DFT results

With PBEsol, we obtain for Sc8C2N2Se3S (C2/m, monoclinic) (under biaxial strain of -4.5% in the (001) plane) a volume per atom of 14.2 Å³ per atom.